Calculated properties

r2SCAN with half a core hole predicts that an O atom (of a hydroxyl; neighbours Ga at 1.88 Å (which has 4 O), Zn at 2.09 Å (4 O), Zn at 2.39 Å (4 O); H at 0.974 Å; 0.97 Å from the defect) at interstitial H (charge +1; as a hydroxyl; nearest metals Zn at 2.6 Å, Ga at 2.6 Å, Zn at 2.7 Å, In at 2.8 Å and In at 3.2 Å) in a-InGaZnO4 (cooling rate 3 K/ps) (1 eV smearing, energy calibration from the experimental ZnO peak position) (remark: not checked against measurements; a learned potential made the glass; includes a lasting rearrangement of the glass) has a σ_peak (O K-edge absorption, 1st of 2 peaks) of 1.08 Mb and a σ_abs at O K-edge peak 2 of 2 of 1.22 Mb.

r2SCAN with a full core hole predicts that an O atom (neighbours In at 2.16 Å (which has 6 O), In at 2.16 Å (6 O), In at 2.23 Å (6 O), In at 2.24 Å (6 O)) in amorphous In-Ga-Zn oxide (In:Ga:Zn = 4:1:1) (defect-free, quenched sample 7, 1 eV broadening, energy scale calibrated to ZnO's measured peak) (remark: not checked against measurements; a learned potential made the glass) has a σ_peak (O K-edge absorption, 1st of 2 peaks) of 0.98 Mb and a σ_abs at O K-edge peak 2 of 2 of 0.86 Mb.